We ran r²SCAN on A15 Nb3Au and found that its density is 11.12 g/cm³, its energy above competing phases is 5 meV/atom, its cohesive energy is 5.81 eV/atom and its states at Fermi level is 1.39 per eV per atom. We ran HSE06 on Ag2GaAlO4 (P-3m1, no. 164) and found that its calculated band gap is 2.42 eV. When the (211) face of Ga2SiS (I-42d, no. 122) is calculated with r2SCAN+rVV10, the surface energy is 0.92 J/m2. We ran r2SCAN+rVV10 on HfSn2Se4 (R-3m, no. 166) and found that its magnetic moment is 0.00 μB/atom. When LiV4O10 (P1, no. 1) is calculated with r2SCAN+U (remark: the magnetic order is undecided), the largest atomic moment is 0.66 μB, the magnetisation is 0.00 T and the lead of parallel spins over the best other order is -1 meV per magnetic atom. We ran r2SCAN+rVV10 on the (010) face of ZnAl2GeN4 (Pmn21, no. 31) and found that its ionization potential is 5.52 eV. We ran r2SCAN+rVV10 on the (31-1) face of Ba2LaBiO6 (C2/m, no. 12) (remark: perhaps lowered by a distortion) and found that its surface energy is 1.05 J/m2. When TiNb2Te6 (C2/m, no. 12) is calculated with r2SCAN+D4 (remark: the magnetic order is undecided), the magnetic moment is 0.15 μB/atom.